[r2SCAN] La3CoZn (space group C2/m), (20-1) surface, no spin: surface energy γ = 0.8 J/m2
[r2SCAN] Nd3NSe3 (space group Pnma), (100) surface: surface energy γ = 0.4 J/m2
[r2SCAN] scandium cobalt carbide (ScCo3C) (space group Pm-3m, no. 221), (2 1 1) slab: surface energy γ = 2.5 J/m2
[r2SCAN+rVV10] ZrSnTe4 (space group Cmc21), (010) surface: surface energy γ = 0.2 J/m2
[r2SCAN] Mn3Co4Al intermetallic (space group I4/mmm, no. 139), (1 0 4) slab: surface energy γ = 2.6 J/m2
[r2SCAN+rVV10] cesium dysprosium zinc telluride (CsDyZnTe3) (space group Cmcm, no. 63), (0 1 1) slab: surface energy γ = 0.4 J/m2
[r2SCAN] double perovskite PtNiLa2O6(0 1 0): surface energy γ = 1.5 J/m2
[r2SCAN] hcp titanium(10-10): surface energy γ = 2.2 J/m2 [lab value: Ti (P63/mmc): mean surface energy 1.7 J/m²]
[r2SCAN+rVV10] silver magnesium aluminum telluride (AgMg2AlTe4) (space group I-42m, no. 121), (1 1 0) slab: surface energy γ = 0.5 J/m2
[r2SCAN] titanium gallium oxide (Ti6Ga2O) (space group Fm-3m, no. 225), (1 1 1) slab: surface energy γ = 1.9 J/m2
[r2SCAN] Mn2Fe5Al (space group I4/mmm), (001) surface: surface energy γ = 2.4 J/m2
[r2SCAN] Er2PtAu (space group Pmc21), (102) surface: surface energy γ = 1.1 J/m2